Computed values

## Cl adsorbed on the Co/Si-terminated (100) surface of CoSi with 10.2 preadsorbed O atoms per nm², A = 1.17 nm²
RPBE//rev-vdW-DF2 results
remark: the same calculation in rev-vdW-DF2 missed its lab check on clean surfaces; the surface itself rearranges; the layer rearranges into a lower form than its reference; the layer has a lower arrangement that the search missed; may include a further rebuilding of the surface
chemisorption or physisorption energy (negative if bound): -3.41 eV
adsorption energy penalty vs. the clean surface (positive = weaker binding): -0.40 eV

## non-crystalline In–Ga–Zn oxide with [In]:[Ga]:[Zn] = 3:2:1, Zn atom (neighbours O at 1.93, 1.98, 2.00 and 2.01 Å; nearest metal In at 2.97 Å; 3.75 Å from the defect) at interstitial H (charge 0; as H on metal; nearest metals Zn at 1.7 Å, Ga at 2.5 Å, In at 2.8 Å, Ga at 2.9 Å and In at 2.9 Å)
HSE06 on r²SCAN geometries results
remark: a learned potential made the glass; the isotropic part lacks core polarization; this form is never the stable one in HSE06
Fermi contact term a_iso for ⁶⁷Zn: -5.0 MHz
⁶⁷Zn HFC tensor principal value of least magnitude: -3.6 MHz
⁶⁷Zn hyperfine coupling A_yy (intermediate-magnitude principal value): -5.2 MHz
largest-magnitude principal value of the ⁶⁷Zn hyperfine tensor: -6.3 MHz

## non-crystalline In–Ga–Zn oxide with [In]:[Ga]:[Zn] = 2:1:1, O atom (bonded to 4 In; 3.92 Å from the defect) at an O vacancy holding one H (charge -1; as H on metal; the missing O was bonded to 3 In and 1 Zn; nearest metals In at 2.0 Å, In at 2.1 Å, Zn at 2.3 Å, In at 2.5 Å and Zn at 3.3 Å)
HSE06 on r²SCAN geometries results
remark: such values missed their lab check; a learned potential made the glass; it may ionize in a larger cell; metals trap two of the electrons, and in HSE06 such forms are almost never as stable as charge +1; includes a lasting rearrangement of the glass
¹⁷O QCC (C_Q): 3.82 MHz

## CHCHCC* on Al-terminated Al3Ti(110)
rev-vdW-DF2 results
remark: this method missed its lab check
formation energy relative to CH4(g) and H2(g): 5.31 eV